Calculated properties

Pt2Ni2GeSi3 (Pm, No. 6), under uniaxial strain of +1.5% in the [100] direction / PW91 / density of states N(E) averaged over approximately E_F ± 0.2 eV 0.260 states/eV per atom
ZrSiO4 (P4/nbm, No. 125) / PBEsol (remark: doubtful) / average electron effective mass 1.94 m_e
BaAlSiH (P3m1, No. 156), +1% equibiaxial strain in (0001) / LDA / mean atomic volume 20.1 Å³/atom
Rh2As (Fm-3m, No. 225) / MACE-MPA-0 (machine-learned potential) / Hill shear modulus 81.70 GPa / E_VRH 216.4 GPa / single-crystal elastic constant C11 356.9 GPa / single-crystal elastic constant C12 129.5 GPa / single-crystal elastic constant C44 65.34 GPa / ν_H 0.324
ordered Sn0.5Ge0.25Si0.25 (P3m1, No. 156), (0001)-plane biaxial strain: +1.5%, cell clamped out of plane / LDA (remark: without LO-TO splitting) / top zone-centre optical mode 340 1/cm
ZrTe2 (P-3m1, No. 164) / LDA / density of states N(E) averaged over approximately E_F ± 0.2 eV 0.314 states/eV per atom / Fermi velocity averaged over the Fermi surface 5.272 10⁵ m/s
w-AlN, (0001)-plane biaxial strain: -1.5%, cell clamped out of plane / LDA / softest optical mode frequency at q = 0 (negative if unstable) 233.5 1/cm
TaV2MoSe6 (R3, No. 146), (0001)-plane biaxial strain: +2.25%, cell clamped out of plane / PBE (remark: doubtful) / density of states N(E) averaged over approximately E_F ± 0.2 eV 0.408 states/eV per atom / highest spin moment of any atom 2.048 μ_B / E_strained − E_unstrained 8.258 meV per atom / average in-plane stress (σ_xx + σ_yy)/2 (tensile > 0) 2.941 GPa
Mg2Cd3STe4 (Cm, No. 8), under uniaxial strain of -2.4% in the [010] direction / PET-MAD-S 1.6 (machine-learned potential) / mean atomic volume 31.9 Å³/atom
SnSi4 (R-3m), -1.2% biaxial strain in the (10-10) plane / PET-OMat-S (machine-learned potential) / mean atomic volume 22.8 Å³/atom
MnTa2W2Cr (C2/m, No. 12) / PET-OMat-S (machine-learned potential) / softest optical mode frequency at q = 0 (negative if unstable) 98.43 1/cm
YScGaN3 (P3m1), on the lattice of YScInN3 / r2SCAN / average electron effective mass 0.43 m_e
YVCoAu (Amm2, No. 38) / PBEsol / density of states N(E) averaged over approximately E_F ± 0.2 eV 0.701 states/eV per atom / Fermi velocity averaged over the Fermi surface 2.314 10⁵ m/s
GeSi2N4 (P21/m, No. 11) / GFN1-xTB (tight binding) / calculated electronic band gap 3.69 eV
Ga2AlP3 (P3m1, No. 156) / rev-vdW-DF2 / mean atomic volume 20.8 Å³/atom
Cd8S4Se3Te (Pm, No. 6), under uniaxial strain of +1% in the [001] direction / PBE / unit cell dimension a 7.451 Å / lattice parameter b 4.317 Å / lattice constant c 14.50 Å / mass per unit volume 5.040 g/cc / mean nearest-neighbour distance 2.615 Å / shortest center-to-vertex distance in the Cd coordination polyhedron 2.558 Å